Crystal & Space group & Theory & Result \\
\hline
La$_2$RhAu$_3$Ga$_4$ & P-4m2 & r2SCAN & occupation n_5d per La atom 2.0; barycentre of the filled part of the La 5d band referenced to the Fermi energy -2.59 eV; occupation n_4f per La atom 0.2; barycentre of the filled part of the La 4f band referenced to the Fermi energy -1.92 eV; occupation n_4d per Rh atom 8.4; barycentre of the filled part of the Rh 4d band referenced to the Fermi energy -2.27 eV \\
6H-CsMnF$_3$ & - & r2SCAN+U & occupation n_5p per Cs atom 6.0; DOS-weighted average of E − E$_{VBM}$ over occupied Cs 5p states -6.69 eV; occupation n_3d per Mn atom 5.1; DOS-weighted average of E − E$_{VBM}$ over occupied Mn 3d states -1.62 eV; occupation n_2p per F atom 5.8; DOS-weighted average of E − E$_{VBM}$ over occupied F 2p states -3.62 eV \\
Ti4CAs2N & P-3m1 & r2SCAN & occupation n_4p per As atom 3.7; barycentre of the filled part of the As 4p band referenced to the Fermi energy -3.39 eV; occupation n_2p per N atom 4.2; barycentre of the filled part of the N 2p band referenced to the Fermi energy -5.20 eV \\
Ba2Zn3Sn5 & Ibam & r2SCAN & occupation n_5p per Sn atom 3.3; barycentre of the filled part of the Sn 5p band referenced to the Fermi energy -2.86 eV \\
NbMoB$_2$ & Pmc2$_1$ & r2SCAN & occupation n_4d per Nb atom 4.1; barycentre of the filled part of the Nb 4d band referenced to the Fermi energy -3.63 eV; occupation n_4d per Mo atom 5.1; barycentre of the filled part of the Mo 4d band referenced to the Fermi energy -3.52 eV; occupation n_2p per B atom 2.5; barycentre of the filled part of the B 2p band referenced to the Fermi energy -4.96 eV \\
Ba$_3$Au$_2$Sn$_3$ & Cmcm & r2SCAN & occupation n_5p per Sn atom 3.5; barycentre of the filled part of the Sn 5p band referenced to the Fermi energy -1.70 eV \\
CuNiRhF$_6$ & P4$_2$nm & r2SCAN+U & occupation n_2p per F atom 5.7; DOS-weighted average of E − E$_{VBM}$ over occupied F 2p states -6.54 eV \\
Ta$_2$VW & Fm-3m & r2SCAN & occupation n_5d per Ta atom 4.0; barycentre of the filled part of the Ta 5d band referenced to the Fermi energy -2.17 eV; occupation n_3d per V atom 3.8; barycentre of the filled part of the V 3d band referenced to the Fermi energy -1.61 eV; occupation n_5d per W atom 5.1; barycentre of the filled part of the W 5d band referenced to the Fermi energy -2.09 eV \\
SrAg$_2$CuF$_6$ & P2$_1$/c & r2SCAN+U & occupation n_4d per Ag atom 9.9; DOS-weighted average of E − E$_{VBM}$ over occupied Ag 4d states -0.93 eV; occupation n_3d per Cu atom 9.1; DOS-weighted average of E − E$_{VBM}$ over occupied Cu 3d states -3.61 eV; occupation n_2p per F atom 5.7; DOS-weighted average of E − E$_{VBM}$ over occupied F 2p states -3.72 eV \\
Pb$_2$AuBr$_6$ & P2$_1$/c & r2SCAN+rVV10 & occupation n_6s per Pb atom 2.0; DOS-weighted average of E − E$_{VBM}$ over occupied Pb 6s states -7.39 eV; occupation n_6p per Pb atom 1.4; occupation n_5d per Au atom 9.5; DOS-weighted average of E − E$_{VBM}$ over occupied Au 5d states -3.57 eV; occupation n_4p per Br atom 5.4 \\
C$_{26}$H$_{36}$N$_2$O$_4$ & P-1 & r2SCAN+rVV10 & occupation n_2p per N atom 3.5; DOS-weighted average of E − E$_{VBM}$ over occupied N 2p states -4.14 eV \\
Sr2PdPt3Ga4 & P-4m2 & r2SCAN & occupation n_4d per Pd atom 9.4; barycentre of the filled part of the Pd 4d band referenced to the Fermi energy -3.36 eV; occupation n_5d per Pt atom 9.1; barycentre of the filled part of the Pt 5d band referenced to the Fermi energy -3.54 eV; occupation n_4s per Ga atom 1.3; barycentre of the filled part of the Ga 4s band referenced to the Fermi energy -6.66 eV \\